According to r2SCAN+rVV10, the reaction MoF6 → MoF5* + F* (opening one of the surface's Si-N bonds) on β-Si3N4(0001) with 6.0 Si-H and 6.0 NH per nm² (1.50 nm² cell) has a d(Mo–N) of the new bond in the product of 1.92 Å and a d(F–Si) of the new bond in the product of 1.60 Å.
According to r2SCAN+rVV10, the reaction N-H* + MoF6 → N-MoF5* + HF on θ-TaN(0001) with 1 ML NH on the next-layer N sites (0.89 nm² cell) (remark: its electronic state is in doubt) has a d(Mo–N) of the new bond in the product of 1.91 Å.